Simulation summary

According to rev-vdW-DF2//r²SCAN+rVV10, H2 adsorbed on a full inhibitor layer of HCOOH (bound by HCOOH → CHO2* + ½ H2; 7.4 per nm²) on pristine W(110) (1.48 nm² cell) (remark: r2SCAN+rVV10 missed its lab check on layers' densities and losses) has a molecular adsorption energy (negative if bound) of -0.09 eV.

At the rev-vdW-DF2//r²SCAN+rVV10 level, Mo(CO)6 adsorbed on a full inhibitor layer of pyridine (bound by pyridine → C5H4N* + ½ H2; 4.5 per nm²) on bare TiN(100) (1.78 nm² cell) (remark: not checked against measurements; its electronic state is in doubt) shows a molecular adsorption energy (negative if bound) of -0.37 eV.

At the HSE06-D3(BJ)//r²SCAN+rVV10 level, Si(NCO)4 adsorbed on a full inhibitor layer of (dimethylamino)trimethylsilane (bound by SiMe3(NMe2) + H* → SiC3H9* + C2H7N; 2.8 per nm²) on amorphous SiO2 with 4.1 OH per nm² (1.45 nm² cell) (remark: not checked against measurements; one patch of a glass that a learned potential made; the slab has a lower form) shows a molecular adsorption energy (negative if bound) of -0.77 eV.

According to rev-vdW-DF2//r²SCAN+rVV10, bis(N,N'-diisopropylacetamidinato)manganese adsorbed on non-crystalline Si3N4 with 4.3 surface NH2 and 4.3 surface NH per square nanometer (2.33 nm² cell) (remark: not checked against measurements; one patch of a glass that a learned potential made; the adsorbed molecule has a nearly broken bond; the slab has a lower form) has a molecular adsorption energy (negative if bound) of -0.99 eV.

At the ωB97M-V//r²SCAN+rVV10 level, HfCl4 adsorbed on a full inhibitor layer of benzoic acid (bound by PhCOOH + OH* → C7H5O2* + H2O; 5.0 per nm²) on a-HfO2 slab with 6.7 surface OH per nm² (1.19 nm² cell) (remark: not checked against measurements; one patch of a glass that a learned potential made) shows a molecular adsorption energy (negative if bound) of -0.49 eV.

At the rev-vdW-DF2//r²SCAN+rVV10 level, MoO2Cl2 adsorbed on a full inhibitor layer of iodoethane (bound by EtI → C2H5* + I*; 2.6 per nm²) on pristine Mo(110) (1.54 nm² cell) (remark: not checked against measurements; the inhibitors move aside, over an unknown barrier) shows a molecular adsorption energy (negative if bound) of -2.45 eV.

According to optB88-vdW//r²SCAN+rVV10, tricarbonyl(trimethylenemethane)ruthenium adsorbed on a full inhibitor layer of octylphosphonic acid (bound by OctPO3H2 → PC8H18O3* + ½ H2; 5.7 per nm²), less one molecule per cell, on pristine Ru(0001) (1.57 nm² cell) (remark: not checked against measurements; the reference layer relaxed to a lower form) has a molecular adsorption energy (negative if bound) of -0.84 eV.

At the rev-vdW-DF2//r²SCAN+rVV10 level, H2 adsorbed on amorphous WO3 with 4.1 OH per nm² (a model of tungsten's native oxide), carrying the product of Ru(PhEt)(Et-chd) → Ru(PhEt)* + Et-chd (1.46 nm² cell) (remark: not checked against measurements; its electronic state is in doubt; one patch of a glass that a learned potential made; the precursor's own reaction is doubtful) shows a molecular adsorption energy (negative if bound) of -0.11 eV.

According to optB88-vdW//r²SCAN+rVV10, bis(ethylcyclopentadienyl)ruthenium adsorbed on a full inhibitor layer of octylphosphonic acid (bound by OctPO3H2 → PC8H18O3* + ½ H2; 5.4 per nm²) on bare Cu(111) (1.48 nm² cell) (remark: not checked against measurements) has a molecular adsorption energy (negative if bound) of -0.64 eV.

At the optB88-vdW//r²SCAN+rVV10 level, H2 adsorbed on amorphous MoO3 with 4.1 OH per nm² (a model of molybdenum's native oxide), carrying the product of O-H* + MoO2(acac)2 → O-MoO2(acac)* + Hacac (1.46 nm² cell) (remark: not checked against measurements; one patch of a glass that a learned potential made; the precursor's own reaction is doubtful) shows a molecular adsorption energy (negative if bound) of -0.12 eV.

According to optB88-vdW//r²SCAN+rVV10, MoF6 adsorbed on hydroxylated rutile SnO2(110), with 4.7 terminal OH and 4.7 bridging OH per nm² (1.29 nm² cell) (remark: not checked against measurements; includes a surface proton's move; sensitive to the slab's thickness) has a molecular adsorption energy (negative if bound) of -1.02 eV.

At the r²SCAN+rVV10 level, tetrakis(ethylmethylamido)hafnium adsorbed on bare TiC(100) (1.21 nm² cell) (remark: not checked against measurements; crowded by its periodic images) shows a molecular adsorption energy (negative if bound) of -2.44 eV.